Computed values

HSE06 predicts that K8Na3Tl13 (space group R-3m, no. 166) (remark: doubtful: the average over energy may be far from the value at the Fermi level itself, and can even change the other way) has a N(E) within ~0.4 eV of E_F of 0.389 states/eV per atom.
r2SCAN predicts that vanadium at the In position (6-fold site) in In3S4 (space group I4_1/amd, no. 141) (1 in every 12 substituted) has a N(E) within ~0.4 eV of E_F of 0.305 states/eV per atom, a spin polarisation in the vicinity of the Fermi level of -8.81 %, a total magnetization of the cell of 2.506 μ_B and a maximum spin magnetic moment on a single atom of 2.290 μ_B.
HSE06 predicts that Au_Al in MnAl12 (space group Im-3, no. 204) (4.17% Au substitution) has a N(E) within ~0.4 eV of E_F of 0.257 states/eV per atom.
optPBE-vdW predicts that GeSiCSn (space group Cm, no. 8) has a N(E) within ~0.4 eV of E_F of 0.051 states/eV per atom.